Simulation summary

Task: estimate the OFR2 result for ZnInAlS4 [I-4].
Answer: energy of formation -0.95 eV per atom

Q: What does PET-MAD-S 1.6 (machine-learned potential) give for Ti5Re3 [P4/mmm] (remark: without LO-TO splitting)?
A: The top optical phonon is 320 cm⁻¹.